{"formula": "normal-density amorphous SiO2 generated by bond switching", "case": "one Xe atom, static geometry at the minimum-energy site of one simulation cell, centre 3.67 Å from the closest atom of the guest-free glass, closest contact Xe···O = 3.69 Å", "xc": "r²SCAN+rVV10", "remark": "the glass is a bond-switching model", "Bader charge of Xe [e]": 0.03, "largest displacement of an atom of the glass [Å]": 0.04, "strain energy of the glass [eV]": 0.00}